tetragonal SrTiO3 in I4/mcm, -1% uniaxial strain along [001] by PET-OMat-S (machine-learned potential) -> strain energy per atom 1.004 meV per atom, σ (uniaxial, tension positive) -2.575 GPa
VNb3Ti2N6 in Cm, #8 by DFT-r2SCAN -> electronic density of states near the Fermi level (within about 0.4 eV) 0.386 states/eV per atom, DOS spin polarization near EF -11.77 %, maximum local spin moment 1.584 μ_B
Sn2Co2CuAg3 in Amm2, #38, +3% strain along the [100] axis, no transverse cell relaxation by DFT-PBEsol -> electronic density of states near the Fermi level (within about 0.2 eV) 0.753 states/eV per atom, DOS spin polarization near EF -47.36 %, maximum local spin moment 1.316 μ_B, strain energy per atom 7.378 meV per atom, σ (uniaxial, tension positive) 4.917 GPa
ZrCdN2 in R-3m, #166 by DFT-PBE -> GH 55.33 GPa, VRH Young's modulus 149.6 GPa, stiffness matrix element C11 352.8 GPa, stiffness matrix element C12 105.8 GPa, stiffness matrix element C13 89.18 GPa
NbLaBa2O6 in Fm-3m, #225, using the Ba2YNbO6 cell parameters by DFT-PBE -> mean nearest-neighbour (NN) spacing 2.210 Å, mean bond length between the La site and its 6 nearest neighbours 2.293 Å
TaNbN2 in Pmm2, at 15 GPa by DFT-PBE -> electronic density of states near the Fermi level (within about 0.2 eV) 0.069 states/eV per atom
polar orthorhombic hafnium(IV) oxide in Pca2_1, #29, biaxial ε∥ = -2.4%, (001) plane by RPBE -> strain energy per atom 18.33 meV per atom, half-trace of the in-plane stress tensor (compression negative) -10.84 GPa
InScN2 in P4/mmm, #123 by DFT-PBEsol -> GH 120.8 GPa, VRH Young's modulus 300.2 GPa, stiffness matrix element C11 381.9 GPa, stiffness matrix element C12 83.35 GPa, stiffness matrix element C13 127.2 GPa
L13 CuPt3 by DFT-PBEsol -> formation enthalpy -0.12 eV/atom
Zn2SrGe2 in I4/mmm, #139, under an applied pressure of 0.5 GPa by DFT-r2SCAN -> volume 20.1 Å^3/atom
bct indium metal by DFT-PBE -> calculated density 6.960 g/cm³, mean nearest-neighbour (NN) spacing 3.348 Å [experiment: density 7.31 g/cm³ (distorted ccp)]
Sn2Ni9Sb in I4/mmm, #139 by DFT-PBE -> volume 13.0 Å^3/atom
PdCo3 in C2/m, #12, in the ferromagnetic phase by LDA (VWN) -> electronic density of states near the Fermi level (within about 0.2 eV) 1.004 states/eV per atom, mean Fermi velocity ⟨vF⟩ 2.989 10⁵ m/s, DOS spin polarization near EF -71.36 %, maximum local spin moment 1.731 μ_B
BiCd2 in P6_3/mmc, #194, under an applied pressure of 6 GPa by DFT-PBE -> change in cell volume -10.13 %
AlBN2 in P-6m2 by DFT (LDA) -> volume 11.8 Å^3/atom
Sn2SSe3 in P-3m1, P-3m1 order with 25% unlike pairs by HSE06@PBE -> calculated smallest valence-to-conduction band gap at the same k-point 1.535 eV
Pb2SnTiO6 in P4mm by PBEsol+U -> mh* (harmonic average over directions) 0.599 mₑ
NiCoGeSi in Pm, #6 by MACE-MPA-0 (machine-learned potential) -> formation enthalpy -0.41 eV/atom
WMoS2Te2, 2D sheet by DFT-r2SCAN (remark: doubtful) -> IP 5.92 eV
Ta4SeTe, 2D sheet, in-plane uniaxial ε = +2.25%, ⊥ shortest lattice translation by DFT-PBE -> mean nearest-neighbour (NN) spacing 2.824 Å, thickness between the outermost atoms 7.482 Å, distance from selenium to the closest atom in its first coordination shell 2.725 Å, longest Se–X distance (X = first-shell neighbor) 2.834 Å, in-plane transverse strain -0.753 %
NbBiLi2O6 in R3, #146, biaxial ε∥ = +2%, (10-10) plane by DFT-PBE -> unit-cell parameter c 14.46 Å, calculated density 5.830 g/cm³, mean nearest-neighbour (NN) spacing 1.993 Å, distance from lithium to the closest atom in its first coordination shell 1.997 Å, longest Li–X distance (X = first-shell neighbor) 2.304 Å, lattice strain perpendicular to the (10-10) planes -1.162 %
AlSc2GaN4 in P2/m, #10 by DFT-PBE -> volume 10.3 Å^3/atom
InGa3Te2Se2 in P3m1, +2% biaxial strain in the (0001) plane by PET-OMat-S+D3(BJ) (machine-learned potential) -> strain energy per atom 6.145 meV per atom, half-trace of the in-plane stress tensor (compression negative) 1.652 GPa
Mo2WNi in Cmm2, #35, +0.8% [100] uniaxial strain by EAM (force field) (remark: doubtful: it relaxed to a cell whose proportions differ from the given one's by over 8%) -> strain energy per atom 0.875 meV per atom, σ (uniaxial, tension positive) 2.336 GPa